Calculated properties

* AlB2 in P6/mmm: LDA density of states N(E) averaged over approximately EF ± 0.4 eV 0.126 states/eV per atom
* trigonal Al4In2N5As in #156, Pb substituting for In (site 2 of 2), 1 out of 8: PBEsol+SOC (remark: doubtful) net spin magnetization integrated over the cell 0.118 Bohr magnetons, maximum spin magnetic moment on a single atom 0.037 Bohr magnetons
* orthorhombic InZrSb2 in #38, Y substituting for Zr, 1 out of 6: PET-MAD-S 1.6 (machine-learned potential) substitutional energy -0.9 eV
* orthorhombic ZrHf5Si3 in #38: r2SCAN computed energy band gap 0.0 eV
* tetragonal Rh4Sc5La in #123, neutral Rh vacancy (site 1 of 2), relative to the pure elements, supercell of 40 atoms: PET-OMat-S (machine-learned potential) formation energy E_f 2.4 eV
* trigonal In2Hf4BN in #164, Al substituting for B, 1 out of 4: HSE06 density of states N(E) averaged over approximately EF ± 0.4 eV 0.351 states/eV per atom
* orthorhombic MgTeMoO6 in #18, two-dimensional (2D) nanosheet, 2-layer: HISS+SOC electron band mass 1.05 mₑ
* orthorhombic SnVS4 in #31: HSE06+D3(BJ) net magnetization 0.2 Bohr magnetons per atom
* tetragonal AlFe2 (110) surface in #141, thickness t = 6.3 Å: PBEsol E_surf 2.5 J/m2
* In3GaPAs3 in Cm, (010) surface, 10.5 Å film: HSE06 computed energy band gap 1.5 eV
* rhombohedral indium sulfide in #167: LDA computed direct gap Eg,dir 0.510 eV [measured: In2S3 (β, I41/amd): smallest direct gap = 2.03 eV (300 K, optical)]
* monoclinic LaRb3Cl6 (010) surface in #12, thickness t = 8.0 Å: PBEsol E_vac − E_CBM 1.9 eV